DFT results

Formula, System, Theory, Remark, Result
SiHBr2* dissociation to SiBr2* + H* at the (111) surface of molybdenum, -, optB88-vdW//rev-vdW-DF2, not checked against measurements, reaction energy (each species adsorbed separately) -0.37 eV
reaction Ru(hfac)* + O* → Ru* + CF3C(O)2CHC(CF3)O* on Ru(0001), hfac: hexafluoroacetylacetonate, rev-vdW-DF2, this method puts whole depositions too far uphill, reaction energy (each species adsorbed separately) 1.07 eV
"methylated amorphous SiO2 (a model of SiOCH), with 2.8 Si-CH3 and 1.4 OH per nm²", "reaction MeSO3H → O3SMe* + H* (by O-H scission, opening one of the surface's Si-O bonds; MeSO3H = methanesulfonic acid), 1.45 nm² cell", ωB97M-V//r2SCAN+rVV10, not checked against measurements; one patch of a glass that a learned potential made; the slab may have a lower form, reaction energy (from the separated reactants to the adsorbed products) 0.33 eV